chalcopyrite SnZnP2 (No. 122) by AFQMC on cohesion (against r2SCAN) → correction by AFQMC to the cohesive energy 0.07 eV per atom
ZnMgTeSe (No. 160) by AFQMC on cohesion (against r2SCAN+rVV10) → correction by AFQMC to the cohesive energy -0.13 eV per atom